DFT results

crystal; symmetry; system; functional; DOS within ~0.2 eV of EF [states/eV per atom]
Y2PdGe; Amm2; (010) surface, thickness t = 5.8 Å; r2SCAN meta-GGA; 0.961
Zr2MoCu; P4/mmm; (110) surface, thickness t = 7.1 Å; DFT (PBEsol); 1.090